Computed values

Calculations on CuAu-I AlGaAs2 (at 2 GPa) with PET-MAD-S 1.6 (machine-learned potential) yield a mean atomic volume of 22 A^3/atom.
With r²SCAN, we obtain for NbCo3Al2 (P4/mmm) (remark: without LO-TO splitting) an ω_max(Γ) of 397 1/cm.